wurtzite AlN (P63mc), Ru on Al's site, charge -2, spin 3/2, about C3v symmetry, nucleus: Al with 4 N at 1.82 to 1.91 Å, 3.27 Å from the atom with the most spin, mean of 3 alike by r²SCAN on HSE06 geometries => e²qQ/h of ²⁷Al -5.39 MHz, integrated spin magnetization in the atom's Voronoi volume 0.009 electrons